Calculated properties

We ran r2SCAN+rVV10 on (2,4-dimethylpentadienyl)(ethylcyclopentadienyl)ruthenium adsorbed on a full inhibitor layer of acetic acid (bound by AcOH + OH* → C2H3O2* + H2O; 3.4 per nm²), less one molecule per cell, on non-crystalline SiO₂ with 4.1 surface OH groups per square nanometer (slab cell with a surface area of 1.45 nm²) (remark: not checked against measurements; one patch of a glass that a learned potential made; the slab has a lower form) and found that its molecular ΔE_ads (negative for binding) is -0.77 eV.